{"formula": "CNTa2", "sg": "P4/mmm", "xc": "r2SCAN", "formation enthalpy [eV per atom]": -0.86}